Simulation summary

Calculations on hcp Tm with vdW-DF3-opt2 yield an incompressibility of 49 GPa. As measured, it has a bulk modulus of 45 GPa (293 K, adiabatic). Calculations on Cs2CuCl4 (Pnma) with r2SCAN0 yield an elastic stiffness constant C33 of 23.1 GPa, an elastic stiffness constant C44 of 1.4 GPa and an elastic stiffness constant C66 of 4.6 GPa. Calculations on Rb5Li6B11O22 (C2) (using the r²SCAN-relaxed structure) with CAM-B3LYP yield a calculated minimum direct energy gap of 9.32 eV. With r2SCAN+D3, we obtain for Na2Ti2As2O (I4/mmm) a longitudinal elastic wave velocity of 5.59 km/s, a vT of 3.20 km/s and a Debye temperature of 397 K.